Calculated properties

An O atom (bonded to 3 Ga; 3.42 Å from the defect) at interstitial H (charge +1; as a hydroxyl; nearest metals Ga at 2.5 Å, Ga at 2.6 Å, In at 2.8 Å, Ga at 2.8 Å and Ga at 2.8 Å) in amorphous indium gallium oxide with an atomic In:Ga ratio of 1:5 was studied in r2SCAN (remark: such values missed their lab check; a learned potential made the glass; includes a lasting rearrangement of the glass), where its electric quadrupole coupling constant C_Q of the O-17 nucleus equals 5.18 MHz and its quadrupole asymmetry parameter η equals 0.34.

Within r2SCAN, an O atom (bonded to 4 In at 2.14 to 2.21 Å) in In-Ga-Zn oxide (amorphous, 2:1:1 metal atomic ratio) (defect-free, quenched sample 8) (remark: such values missed their lab check; a learned potential made the glass) is found to have an electric quadrupole coupling constant C_Q of the O-17 nucleus of 1.29 MHz and a quadrupole asymmetry parameter η of 0.67.

Within LAK on r²SCAN geometries, an O atom (bonded to 4 Zn; 2.81 Å from the defect) at an O vacancy (charge +2; the missing O was bonded to 2 Ga and 2 Zn; nearest metals Zn at 2.1 Å, Ga at 2.2 Å, Ga at 2.5 Å, Zn at 2.6 Å and Zn at 3.1 Å) in amorphous gallium zinc oxide with an atomic Ga:Zn ratio of 1:2 (remark: such values missed their lab check; a learned potential made the glass; includes a lasting rearrangement of the glass; the sign means little, as η is near 1) is found to have an electric quadrupole coupling constant C_Q of the O-17 nucleus of 0.97 MHz.

Within HSE06 on r²SCAN geometries, an O atom (bonded to 3 Ga at 1.84 to 1.90 Å) (the lower in coupling of 2 such) in glassy Ga2O3 (defect-free, quenched sample 6) (remark: such values missed their lab check; a learned potential made the glass) is found to have an electric quadrupole coupling constant C_Q of the O-17 nucleus of 4.86 MHz.

An O atom (bonded to 4 In at 2.05 to 2.28 Å) in amorphous In-Ga-Zn oxide (In:Ga:Zn = 10:1:1) (defect-free, quenched sample 7) was studied in r2SCAN (remark: such values missed their lab check; a learned potential made the glass), where its electric quadrupole coupling constant C_Q of the O-17 nucleus equals -3.19 MHz and its quadrupole asymmetry parameter η equals 0.31.

An O atom (bonded to 4 Zn; 3.40 Å from the defect) at an O vacancy holding one H (charge +1; as H on metal; the missing O was bonded to 2 In and 2 Zn; nearest metals Zn at 1.9 Å, In at 2.1 Å, In at 2.2 Å, Zn at 2.7 Å and Zn at 3.4 Å) in amorphous indium zinc oxide with an atomic In:Zn ratio of 1:2 was studied in r2SCAN (remark: such values missed their lab check; a learned potential made the glass; includes a lasting rearrangement of the glass), where its electric quadrupole coupling constant C_Q of the O-17 nucleus equals -3.34 MHz and its quadrupole asymmetry parameter η equals 0.80.

Within r2SCAN, an O atom (bonded to 1 Ga and 3 Zn; 3.34 Å from the defect) at an O vacancy holding two H (charge +2; as one H on metal and a hydroxyl; the missing O was bonded to 2 Ga and 1 Zn; nearest metals Ga at 1.5 Å, Zn at 2.4 Å, Ga at 2.5 Å, Zn at 3.1 Å and Zn at 3.3 Å) in amorphous gallium zinc oxide with an atomic Ga:Zn ratio of 1:1 (remark: such values missed their lab check; a learned potential made the glass) is found to have an electric quadrupole coupling constant C_Q of the O-17 nucleus of -2.89 MHz and a quadrupole asymmetry parameter η of 0.65.

An O atom (bonded to 1 In, 1 Ga and 1 Zn; to 1 In, 1 Ga and 2 Zn without the defect; 2.33 Å from the defect) at an O vacancy with one H 2.3 Å away (charge -1; as H on metal; the missing O was bonded to 3 In and 1 Ga; the metals nearest to the vacant site are In at 1.9 Å, In at 1.9 Å, Ga at 2.1 Å, In at 2.6 Å and Ga at 3.6 Å) in glassy InGaZnO4 was studied in LAK on r²SCAN geometries (remark: such values missed their lab check; a learned potential made the glass; it may ionize in a larger cell; metals trap two of the electrons, and in HSE06 such forms are almost never as stable as charge +1), where its electric quadrupole coupling constant C_Q of the O-17 nucleus equals 4.07 MHz.

An O atom (bonded to 2 Ga and 2 Zn at 1.89 to 2.10 Å) in In-Ga-Zn oxide (amorphous, 1:4:1 metal atomic ratio) (defect-free, quenched sample 7) was studied in HSE06 on r²SCAN geometries (remark: such values missed their lab check; a learned potential made the glass), where its electric quadrupole coupling constant C_Q of the O-17 nucleus equals 3.15 MHz.

An O atom (bonded to 1 Ga and 3 Zn; 3.21 Å from the defect) at an O vacancy holding one H (charge -1; as H on metal; the missing O was bonded to 1 In, 1 Ga and 2 Zn; nearest metals Zn at 1.9 Å, Zn at 2.0 Å, Ga at 2.0 Å, In at 2.2 Å and Zn at 2.8 Å) in amorphous In-Ga-Zn oxide (In:Ga:Zn = 1:3:6) was studied in r2SCAN (remark: such values missed their lab check; a learned potential made the glass; it may ionize in a larger cell; metals trap two of the electrons, and in HSE06 such forms are almost never as stable as charge +1), where its electric quadrupole coupling constant C_Q of the O-17 nucleus equals -2.81 MHz and its quadrupole asymmetry parameter η equals 0.07.

An O atom (bonded to 1 In, 1 Ga and 1 Zn; 3.57 Å from the defect) at an O vacancy holding one H (charge +1; as H on metal; the missing O was bonded to 1 In, 2 Ga and 1 Zn; nearest metals Ga at 1.8 Å, Zn at 2.2 Å, In at 2.4 Å, Ga at 3.1 Å and Zn at 3.5 Å) in amorphous In-Ga-Zn oxide (In:Ga:Zn = 2:3:1) was studied in LAK on r²SCAN geometries (remark: such values missed their lab check; a learned potential made the glass; includes a lasting rearrangement of the glass), where its electric quadrupole coupling constant C_Q of the O-17 nucleus equals 3.73 MHz.

An O atom (bonded to 2 Ga and 1 Zn; 2.77 Å from the defect) at interstitial H (charge -1; as a hydroxyl; nearest metals Zn at 2.2 Å, Zn at 2.5 Å, Ga at 2.5 Å, Ga at 2.7 Å and Ga at 2.7 Å) in amorphous Ga-Zn oxide (Ga:Zn = 2:1) was studied in r2SCAN (remark: such values missed their lab check; a learned potential made the glass; the structure isn't a minimum in HSE06; metals trap two of the electrons; includes a lasting rearrangement of the glass), where its electric quadrupole coupling constant C_Q of the O-17 nucleus equals -4.07 MHz and its quadrupole asymmetry parameter η equals 0.73.

Within HSE06 on r²SCAN geometries, an O atom (bonded to 1 Ga and 3 Zn; 2.96 Å from the defect) at an O vacancy with one H 4.2 Å away (charge -1; as H on metal; the missing O was bonded to 1 In and 3 Zn; the metals nearest to the vacant site are Ga at 1.5 Å, In at 1.8 Å, Zn at 2.5 Å, Zn at 2.6 Å and Zn at 3.3 Å) in In-Ga-Zn oxide (amorphous, 1:1:4 metal atomic ratio) (remark: such values missed their lab check; a learned potential made the glass; metals trap two of the electrons, and in HSE06 such forms are almost never as stable as charge +1; the sign means little, as η is near 1) is found to have an electric quadrupole coupling constant C_Q of the O-17 nucleus of -3.12 MHz.

An O atom (bonded to 3 In; 3.06 Å from the defect) at an O vacancy holding one H (charge +1; as H on metal; the missing O was bonded to 3 In and 1 Zn; nearest metals In at 2.1 Å, In at 2.2 Å, In at 2.6 Å, Zn at 3.3 Å and In at 3.4 Å) in amorphous indium zinc oxide with an atomic In:Zn ratio of 5:1 was studied in HSE06 on r²SCAN geometries (remark: such values missed their lab check; a learned potential made the glass), where its electric quadrupole coupling constant C_Q of the O-17 nucleus equals 5.72 MHz.

An O atom (bonded to 3 Ga; 3.17 Å from the defect) at an O vacancy with one H 3.9 Å away (charge -1; as H on metal; the missing O was bonded to 2 Ga and 2 Zn; the metals nearest to the vacant site are Ga at 1.4 Å, Ga at 1.7 Å, Ga at 2.1 Å, Ga at 3.0 Å and Ga at 3.6 Å) in amorphous Ga-Zn oxide (Ga:Zn = 5:1) was studied in LAK on r²SCAN geometries (remark: such values missed their lab check; a learned potential made the glass; metals trap two of the electrons), where its electric quadrupole coupling constant C_Q of the O-17 nucleus equals 5.34 MHz.

An O atom (bonded to 3 In and 1 Ga; 3.18 Å from the defect) at an O vacancy holding one H (charge +1; as H on metal; the missing O was bonded to 3 In; nearest metals In at 2.1 Å, In at 2.2 Å, In at 2.9 Å, In at 3.7 Å and In at 3.7 Å) in In-Ga-Zn oxide (amorphous, 4:1:1 metal atomic ratio) was studied in LAK on r²SCAN geometries (remark: such values missed their lab check; a learned potential made the glass), where its electric quadrupole coupling constant C_Q of the O-17 nucleus equals -2.85 MHz.

Within HSE06 on r²SCAN geometries, an O atom (bonded to 1 Ga and 3 Zn; 2.75 Å from the defect) at an O vacancy holding two H (charge +2; as one H on metal and a hydroxyl; the missing O was bonded to 2 In and 1 Ga; nearest metals Ga at 1.8 Å, In at 2.3 Å, In at 2.4 Å, Zn at 3.4 Å and Zn at 3.7 Å) in In-Ga-Zn oxide (amorphous, 5:1:6 metal atomic ratio) (remark: such values missed their lab check; a learned potential made the glass) is found to have an electric quadrupole coupling constant C_Q of the O-17 nucleus of 1.94 MHz.

An O atom (bonded to 1 In, 1 Ga and 1 Zn at 1.85 to 2.04 Å) in In-Ga-Zn oxide (amorphous, 1:2:1 metal atomic ratio) (defect-free, quenched sample 5) was studied in r2SCAN (remark: such values missed their lab check; a learned potential made the glass), where its electric quadrupole coupling constant C_Q of the O-17 nucleus equals 4.55 MHz and its quadrupole asymmetry parameter η equals 0.16.

An O atom (bonded to 4 In; 2.85 Å from the defect) at an O vacancy (charge 0; the missing O was bonded to 3 In and 1 Zn; nearest metals Zn at 1.6 Å, In at 2.0 Å, In at 2.0 Å, In at 2.9 Å and In at 3.1 Å) in amorphous indium zinc oxide with an atomic In:Zn ratio of 1:1 was studied in r2SCAN (remark: such values missed their lab check; a learned potential made the glass), where its electric quadrupole coupling constant C_Q of the O-17 nucleus equals 1.70 MHz and its quadrupole asymmetry parameter η equals 0.83.

Within HSE06 on r²SCAN geometries, an O atom (bonded to 2 In and 2 Ga; 3.71 Å from the defect) at an O vacancy holding two H (charge 0; as two H on metals; the missing O was bonded to 2 In and 1 Ga; nearest metals Ga at 2.0 Å, In at 2.0 Å, In at 2.2 Å, Ga at 3.2 Å and Ga at 3.4 Å) in In-Ga-Zn oxide (amorphous, 3:2:1 metal atomic ratio) (remark: such values missed their lab check; a learned potential made the glass) is found to have an electric quadrupole coupling constant C_Q of the O-17 nucleus of -2.12 MHz.

An O atom (bonded to 2 In and 1 Ga; 2.76 Å from the defect) at an O vacancy holding one H (charge -1; as H on metal; the missing O was bonded to 1 In and 2 Ga; nearest metals In at 1.5 Å, Ga at 2.1 Å, Ga at 2.1 Å, In at 3.2 Å and Ga at 3.4 Å) in amorphous indium gallium oxide with an atomic In:Ga ratio of 2:1 was studied in r2SCAN (remark: such values missed their lab check; a learned potential made the glass; the structure isn't a minimum in HSE06; it may ionize in a larger cell; metals trap two of the electrons, and in HSE06 such forms are almost never as stable as charge +1), where its electric quadrupole coupling constant C_Q of the O-17 nucleus equals 5.21 MHz and its quadrupole asymmetry parameter η equals 0.32.

An O atom (bonded to 1 In and 3 Ga; 3.90 Å from the defect) at interstitial H (charge -1; as a hydroxyl; nearest metals Ga at 2.4 Å, Ga at 2.6 Å, In at 2.6 Å, Ga at 2.7 Å and In at 3.0 Å) in amorphous indium gallium oxide with an atomic In:Ga ratio of 1:2 was studied in LAK on r²SCAN geometries (remark: such values missed their lab check; a learned potential made the glass; metals trap two of the electrons, and in HSE06 such forms are almost never as stable as charge +1), where its electric quadrupole coupling constant C_Q of the O-17 nucleus equals 2.46 MHz.

Within HSE06 on r²SCAN geometries, an O atom (bonded to 2 In and 2 Zn at 1.95 to 2.24 Å) in In-Ga-Zn oxide (amorphous, 2:1:3 metal atomic ratio) (defect-free, quenched sample 3) (remark: such values missed their lab check; a learned potential made the glass) is found to have an electric quadrupole coupling constant C_Q of the O-17 nucleus of 2.24 MHz.

An O atom (bonded to 2 In and 2 Zn; 3.35 Å from the defect) at an O vacancy holding one H (charge -1; as H on metal; the missing O was bonded to 2 In and 2 Zn; nearest metals Zn at 2.1 Å, In at 2.2 Å, In at 2.3 Å, Zn at 2.8 Å and Zn at 3.0 Å) in amorphous indium zinc oxide with an atomic In:Zn ratio of 1:3 was studied in HSE06 on r²SCAN geometries (remark: such values missed their lab check; a learned potential made the glass; it may ionize in a larger cell; metals trap two of the electrons, and in HSE06 such forms are almost never as stable as charge +1), where its electric quadrupole coupling constant C_Q of the O-17 nucleus equals 3.76 MHz.